DFT results

PdPtS4, neutral Pd-on-S antisite (Pd_S) (next to 1 Pd and 2 Pt) in a sheet, 36-atom supercell | GGA-PBEsol | height between the outermost atoms 2.742 Å | mean outward shift of the defect site's first shell of neighbours 0.016 Å | largest shift of a host atom 0.047 Å
MoS2, 2D sheet, +1.5% in-plane biaxial strain | HSE06@PBE | electron affinity 3.9 eV
TiNbSi4 (space group F222), neutral Si-on-Nb antisite, 36-atom cell | PW91 | density of states within about 0.4 eV of the Fermi level 0.356 states/eV per atom
ordered Si0.5Ge0.5(11-20) (space group R-3m, no. 166), 7.9 Å film with H-terminated surfaces | GGA-PBE | theoretical smallest direct gap 1.138 eV
CoPtGeSi (space group Pmc21), (010) surface, 18.1 Å film | r²SCAN | density of states within about 0.2 eV of the Fermi level 0.290 states/eV per atom
TiYSi (space group P4/nmm, no. 129) | r²SCAN | density of states within about 0.4 eV of the Fermi level 0.619 states/eV per atom | spin polarisation near the Fermi level -12.83 % | largest spin moment on one atom 0.672 μB
MoWNbS6 (space group Cm, no. 8), 2D sheet, 1-layer slab | GGA-PBEsol | work function 5.9 eV
Sn4CdZnO6 (space group Cm, no. 8) | GGA-PBE | mean distance from Cd to its 4 nearest neighbours 2.327 Å | mean distance from Zn to its 4 nearest neighbours 2.111 Å
WSeTe (space group P-6m2, no. 187), neutral Te-on-Se antisite (Te_Se) (site 1 of 2), 36-atom supercell | rev-vdW-DF2 | theoretical widest gap near the Fermi level 0.544 eV | theoretical gap between filled and empty levels 0.544 eV
moncheite (PtTe2), I atom occupying a Te lattice site (I_Te), 1 in every 18 substituted | r²SCAN+D3(BJ) | lattice constant a 4.038 Å | lattice constant c 5.348 Å | mean distance from the doped site to its 3 nearest neighbours 2.851 Å | change in volume per atom 1.380 %
AgCo (space group P4/mmm, no. 123) | GGA-PBE | density 9.532 g/cm³ | mean distance to the nearest neighbour 2.681 Å | mean distance from Ag to its 12 nearest neighbours 2.741 Å | mean distance from Co to its 12 nearest neighbours 2.741 Å
MgSiTe3 (space group R3m, no. 160), 2D sheet, 1-layer slab | r²SCAN (remark: doubtful: it includes the strain energy of another functional's geometry) | formation energy -0.2 eV/atom